Computed values

diamond cubic Si (space group Fd-3m), Se on Si's site next to interstitial Cl, charge +1, Cs symmetry by RPBE at r²SCAN's lattice → Cl–Si bond length at the defect (64-site supercell, single k-point) 2.087 Å
a-SiO2 with OH coverage of 4.1 nm⁻², Cl atom (in a molecule with no bond to the surface; bonded to Si; accepting an H bond from O; one of 3 alike) of intact adsorbed Si(nPr)Cl3, 0.69 nm⁻² coverage by r²SCAN+rVV10 (remark: one small patch, and a learned potential made the glass; the surface is metastable, as it has a lower form) → chlorine–silicon bond length 2.06 Å, acceptor···H separation in the H bond accepted from O–H 2.37 Å, height relative to the topmost heavy atom of the surface before adsorption 1.3 Å
clean (0001) face of Al2O3 in the alpha phase, Cl atom (bonded to Si; one of 2 alike) of intact adsorbed SiHCl3, 0.73 nm⁻² coverage by r²SCAN+rVV10 (remark: at best metastable, as a reacted form is lower; a bond of the surface opens) → chlorine–silicon bond length 2.05 Å, height relative to the topmost heavy atom of the surface before adsorption 3.2 Å
Mo(110), with half a layer of O in threefold hollows (2×1), Cl atom (in Cl2HSi; bonded to Si; one of 2 alike) of reacted SiHCl3 (split into Cl2HSi (on O) and Cl (on Mo)), coverage 0.89 per nm² by r²SCAN+rVV10 (remark: other products may be lower) → chlorine–silicon bond length 2.03 Å, height relative to the topmost heavy atom of the surface before adsorption 2.7 Å